Computed values

When Hg2Cd3SeS4 (1 0 0) in I-4m2 (Hg2Cd3SeS4 termination above Hg2Cd3SeS4, from the bulk band edges) is calculated with r2SCAN+rVV10, the electron affinity (EA) is 5.37 eV.

When tetragonal strontium zirconium oxide (1 1 0) in I4/mcm (O termination above Zr2O2, from the bulk band edges) is calculated with HSE, the electron affinity (EA) is 1.33 eV.

We ran r2SCAN+U on the (11-20) facet of strontium yttrium cobalt oxide (Sr3YCoO6) in R-3c (2 Sr termination above 2 O, from the bulk band edges) and found that its electron affinity (EA) is 0.54 eV.

When Be2Ge2AsP3 (1 1 -1) in C2 (GeP termination above BeP, from the bulk band edges) is calculated with r²SCAN, the electron affinity (EA) is 4.45 eV.

We ran r²SCAN on intermetallic Hf2Pd2InBi (0 0 1) in I-42d (a half-occupied layer of Pd termination above Hf2InBi, from the bulk band edges) and found that its electron affinity (EA) is 3.77 eV.

When monoclinic sodium hexafluoroscandate (0 0 1) (NaF termination above F, from the bulk band edges) is calculated with r²SCAN, the electron affinity (EA) is 0.21 eV.

We ran HSE on the (010) surface of YMoB4 in Pbam (ending in B over B and Y, from the bulk band edges) and found that its electron affinity (EA) is 4.07 eV.

When rubidium auride (1 0 0) in Pm-3m (a half-occupied layer of Rb termination above Au, from the bulk band edges) is calculated with r²SCAN (remark: The ionisation energy lies outside the usual range, so it may be wrong), the electron affinity (EA) is 1.08 eV.

We ran r²SCAN on strontium titanium oxide (0 1 1) in Imma (O (out of SrO2) termination above Ti, from the bulk band edges) and found that its electron affinity (EA) is 5.15 eV. When SrTiO3 (Pm-3m) is measured, the electron affinity is 3.9 eV.

When the (1 0 0) facet of bismuth molybdenum oxide (Bi2MoO6) in Pca21 (O termination above a half-occupied layer of O, Mo, 2 Bi, a half-occupied layer of O and 3 O, from the bulk band edges) is calculated with r²SCAN, the electron affinity (EA) is 3.88 eV.

We ran r²SCAN on the (0 1 1) facet of yttrium ruthenium oxide (Y3RuO7) in C2221 (O termination above 2 O, from the bulk band edges) and found that its electron affinity (EA) is 4.97 eV.

When the (1 1 0) facet of bismuth gallium sulfide (Bi3GaS6) in Cmc21 (S termination above Bi, S and S, from the bulk band edges) is calculated with HSE, the electron affinity (EA) is 4.26 eV.

We ran r²SCAN on hafnium titanate (0 0 1) in I-4m2 (O termination above Ti, from the bulk band edges) and found that its electron affinity (EA) is 4.35 eV.

When the (100) surface of AgP2 in P21/c (ending in Ag over P, from the bulk band edges) is calculated with r²SCAN, the electron affinity (EA) is 3.03 eV.

We ran HSE on the (01-11) facet of strontium hafnium titanium oxide (Sr3HfTi2O9) in P-3m1 (HfTi2O6 termination above Sr3O3, from the bulk band edges) and found that its electron affinity (EA) is 2.94 eV.

We ran r2SCAN+rVV10 on the (0 0 1) facet of silver copper tantalum telluride (Ag2CuTaTe4) in P-42m (a half-occupied layer of Cu termination above 2 Te, from the bulk band edges) and found that its electron affinity (EA) is 3.30 eV.

We ran r²SCAN on the (110) surface of Gd4GeO8 in Pnma (ending in Gd over O, O, O, 2 O, Gd, GdO, Ge, GdO, O, O, GdO, Ge, GdO, Gd, 2 O, O, O, O, Gd, Gd, O, O, O, 2 O and Gd, from the bulk band edges) and found that its electron affinity (EA) is 0.60 eV.

When MgGe2O5 (1 0 0) in C2/c (O termination above O and MgGe2O, from the bulk band edges) is calculated with HSE, the electron affinity (EA) is 3.98 eV.

We ran HSE on Ag2AlBSe4 (1 0 1) in I-4 (Se termination above B, from the bulk band edges) and found that its electron affinity (EA) is 3.92 eV.

We ran HSE on the (10-14) surface of Ge2TeSe in R-3m (ending in Ge2TeSe over Ge2TeSe, from the bulk band edges) and found that its electron affinity (EA) is 3.67 eV.

We ran HSE on quartz-type boron arsenate (10-11) (a half-occupied layer of B termination above BO, from the bulk band edges) and found that its electron affinity (EA) is 3.62 eV.

We ran HSE on the (0 0 1) facet of graţianite (Bi2MnS4) (S termination above Bi, from the bulk band edges) and found that its electron affinity (EA) is 3.40 eV.

We ran HSE on weberite-type La3TaO7 (1 1 0) in Cmcm (a half-occupied layer of O termination above 3 O, from the bulk band edges) and found that its electron affinity (EA) is 2.04 eV.

We ran r²SCAN on the (110) surface of Ga2GeO5 in Pnnm (ending in 2 O over half a plane of Ga2Ge2O2 and O, from the bulk band edges) and found that its electron affinity (EA) is 6.04 eV.